Calculated properties

A (100)-oriented surface of Y4SiAs2Se (I-4m2) (14.3 Å thick film) was studied in HSE06, where its WF equals 3.91 eV. Within SG4, a (10-10)-oriented surface of Pt3SeTe5 (P31m) (12.1 Å thick film) is found to have an electronic DOS in a window of about ±0.2 eV centered on the Fermi energy of 0.405 states/eV per atom.